{"formula": "V_O–Cl complex near the Al2O3/cation-terminated In0.5Ga0.5As(001) interface", "case": "0.1 Å into the In0.5Ga0.5As from interface 1, the upper cation-terminated (001) face of In0.5Ga0.5As against Al2O3", "xc": "HSE06 hybrid DFT", "remark": "one site in one model; its depth differs with its charge", "spin-only total magnetic moment of the supercell, charge state 0 [μB]": 1, "Cl–In bond length, the shortest bond of the Cl atom, in charge state 0 [Å]": 2.617, "IAO-based partial atomic charge on Cl at total charge 0 [e]": -0.35, "highest Hirshfeld atomic spin density, on In, q = 0 [μB]": 0.21}
{"formula": "O vacancy with added H and F near the interface of monoclinic HfO2(001) on amorphous SiO2", "case": "0.2 Å into the monoclinic HfO2 from interface 1", "xc": "HSE06 hybrid DFT", "remark": "one site in one model; a metastable level; includes a wider rearrangement of the stack; this method missed its lab check", "defect level (+2/+1) measured from the valence band edge of monoclinic HfO2 [eV]": 4.94, "defect level (0/-1) measured from the valence band edge of monoclinic HfO2 [eV]": 5.57, "defect level (-1/-2) measured from the valence band edge of monoclinic HfO2 [eV]": 5.09}
{"formula": "α-quartz SiO2", "sg": "P3221", "case": "Zr on Si's site next to Zr on Si's site, in its lowest form at each charge", "xc": "r2SCAN meta-GGA", "remark": "the supercell may bias an open shell's anisotropy; depends on the cell's size; not checked against measurements", "gradient of formation energy against tensile biaxial strain, (001) plane, charge +1, p-type limit (EF at VBM) [meV/%]": -101, "strain derivative of the defect formation energy for uniaxial stress along [100] (tensile strain positive), charge state +1, EF at the VBM, minimum over defect orientations [meV/%]": -81, "max. dE_f/dε over orientations (uniaxial stress ∥ [100], tensile ε > 0, q = +1, EF = E_VBM) [meV/%]": -3}
{"formula": "HfZrO4", "sg": "Pc", "case": "F on O's site next to Y on Hf's site, polar orthorhombic phase, Hf and Zr in alternate (001) planes, charge +1, spin 1/2, on the O site with 2 Hf and 1 Zr at a mean 2.11 Å, about C1 symmetry, nucleus: O with 2 Zr at 2.05 to 2.35 Å, 1 Hf at 2.14 Å and 1 O at 2.35 Å, 2.35 Å from the atom with the most spin", "xc": "HSE06 hybrid DFT", "remark": "a lower, rearranged state exists", "p-orbital spin population in the atom's PAW sphere [electrons]": 0.271}